DFT results

## rearranged configuration of F-bearing a-HfO<sub>2</sub> after HF adsorption at 3.3 molecules/nm², lateral cell area of 1.20 nm²
RPBE//r2SCAN+rVV10 results
remark: a rebuilt layer, which a real surface needn't reach; one patch of a glass that a learned potential made
modification-induced vacuum level shift, measured against the potential deep inside the slab: -0.42 eV

## β-Si<sub>3</sub>N<sub>4</sub>(0001) surface bearing 6.0 NH<sub>2</sub> and 6.0 NH per nm², with 1.3 HCl per nm² adsorbed, lateral cell area of 1.50 nm²
r2SCAN+rVV10 results
modification-induced vacuum level shift, measured against the potential deep inside the slab: 1.72 eV

## H-adsorbed Ge(100) (θ = 7.8 H/nm², clean starting surface: p(2×2), buckled dimers), lateral cell area of 1.28 nm²
rev-vdW-DF2//r2SCAN+rVV10 results
remark: a rebuilt layer, which a real surface needn't reach; r2SCAN+rVV10 missed its lab check on level shifts
modification-induced vacuum level shift, measured against the potential deep inside the slab: -0.07 eV

## Si0.5Ge0.5(100)-(2×1), with one H on each dimer atom, after replacing 1.6 H per nm² by Br, 1.23 nm² cell
r2SCAN+rVV10 results
remark: one random arrangement of the alloy; this method missed its lab check on level shifts
modification-induced vacuum level shift, measured against the potential deep inside the slab: 0.36 eV

## F-adsorbed Si(100) (θ = 1.7 F/nm², clean starting surface: p(2×2), buckled dimers), lateral cell area of 1.18 nm²
RPBE//r2SCAN+rVV10 results
remark: r2SCAN+rVV10 missed its lab check on level shifts
modification-induced vacuum level shift, measured against the potential deep inside the slab: 0.30 eV

## initially bare wurtzite ZnO(10-10) after replacing 6.0 O per nm² by 2 Br apiece, lateral cell area of 1.34 nm²
r2SCAN+rVV10 results
modification-induced vacuum level shift, measured against the potential deep inside the slab: 1.29 eV

## hydroxylated rutile SnO2(110), with 4.7 terminal OH and 4.7 bridging OH per nm², after replacing 4.7 OH per nm² by Cl, 1.29 nm² cell
HSE06//r2SCAN+rVV10 results
remark: sensitive to the slab's thickness
modification-induced vacuum level shift, measured against the potential deep inside the slab: 0.81 eV

## reconstructed fluorinated rutile TiO<sub>2</sub>(110) surface with terminal and bridging F, after adsorption of 5.2 HF/nm², lateral cell area of 1.15 nm²
rev-vdW-DF2//r2SCAN+rVV10 results
remark: a rebuilt layer, which a real surface needn't reach; sensitive to the slab's thickness
modification-induced vacuum level shift, measured against the potential deep inside the slab: -0.06 eV